DFT results

Formula & Space group & Theory & Highest zone-centre vibration of the computed cell [cm⁻¹] & Energy of mixing from BaSn2 and SrSn2 in the Pnma structure [meV/atom] \\
\hline
intermetallic Ba3Sr5Sn16 & Pm & DFT-PBEsol & 170.8 & 14.36 \\